DFT results

Within DFT (PBEsol), rhombohedral Hg2Mg5S4Se3 (space group R3m, No. 160) is found to have an electron effective mass m* of 0.11 m_0.
Within DFT-LDA, rhombohedral Ca3Nb2O8 (space group R-3m, No. 166) is found to have an electron effective mass m* of 0.47 m_0.
β-Li3N (space group P6_3/mmc, No. 194) was studied in BLYP, where its electron effective mass m* equals 0.39 m_0.
trigonal In2AlN3 (space group P3m1, No. 156) (+1.5% axial strain along [0001] at fixed cross-section) was studied in r2SCAN meta-GGA, where its electron effective mass m* equals 0.10 m_0.
Within DFT (PBEsol), tetragonal MgPb2ZnSe4 (space group I-4, No. 82) is found to have an electron effective mass m* of 0.45 m_0.
M'-type YTaO4 (applied [010]–[001] shear of +1.2%) was studied in r2SCAN meta-GGA, where its electron effective mass m* equals 1.71 m_0.
trigonal CsKTeSe (space group P3m1, No. 156) was studied in SCAN, where its electron effective mass m* equals 0.37 m_0.
Within r2SCAN meta-GGA, monoclinic Ba2BiTaO6 (space group C2/m, No. 12) (-1.5% [010] uniaxial strain) is found to have an electron effective mass m* of 0.50 m_0.